When WLi4O5 (I4, #79) is calculated with r2SCAN, the formation energy per atom is -2.36 eV per atom. When Pd2Zr4N (Fd-3m, #227) is calculated with r2SCAN, the root mean square Fermi velocity is 2.09 10⁵ m/s, the plasma energy along the a direction is 2.04 eV, the intraband plasma frequency for b-axis polarisation is 2.04 eV and the ħω_p,c is 2.04 eV. We ran r2SCAN on the NiTi2(110) surface (Fd-3m, #227) and found that its surface energy σ is 2.18 J m⁻². When TmPdAl (Pnma) is calculated with r2SCAN (remark: 4f levels left out), the calculated band gap is 0.00 eV.